Si in Fd-3m, Si-site Ga impurity at the 90-degree Shockley partial dislocation, Burgers vector 1/6⟨112⟩, line along ⟨110⟩, glide plane (111), core structure: glide set, with the double-period reconstruction, one defect per 15.4 Å of line; HSE06 on r2SCAN geometries (remark: the same calculation in r2SCAN missed its lab check); segregation energy to the dislocation for charge state -1, sign chosen so that positive means attraction 0.41 eV